First-principles data

bare (111) face of copper, RuO4 adsorbed on a full inhibitor layer of butanethiol (bound by BuSH → C4H9S* + ½ H2; 6.1 per nm²), supercell area of 1.48 nm² by rev-vdW-DF2//r2SCAN+rVV10 (remark: not checked against measurements; the adsorbed precursor is ionized, so this holds only at about one per cell) => ΔE_ads for the molecularly adsorbed state (negative = stable) -0.80 eV